Simulation summary

CsRu2O6 in Fd-3m by DFT (r2SCAN) → shear modulus μ 85 GPa, elastic modulus (E) 210 GPa
Ba₇HgTe₇ in P4/nmm by DFT (r2SCAN) → density 5.30 g/cm³, decomposition energy (negative if stable) 22 meV per atom, cohesive energy E_c 3.99 eV per atom